| Compound | Case | Method | Remark | Al 2p3/2 XPS binding energy referred to the vacuum level of the surface before adsorption and calibrated to a single measured peak [eV] |
|---|---|---|---|---|
| bare α-Al2O3(0001) | surface Al atom (bonded to 3 O, and to P of the adsorbate; 0.3 Å above the adsorbate-free surface's top heavy atom) beside intact adsorbed PH3, coverage 0.73 per nm² | PBEsol ΔSCF on r2SCAN+rVV10 geometries | its lab check passed, but had no case like this; its calibration, in a metal, may not carry over | 78.36 |